First-principles data

indium monosulfide (InS) (Pnnm, #58) / PBE / formation energy per atom: -0.52 eV atom⁻¹; vs lab value: formation enthalpy -133.9 kJ/mol (298 K)
RaAgAu (P-6m2, #187) / PBEsol with the coupling to phonons / Sommerfeld constant γ: 2.55 mJ/(mol K²)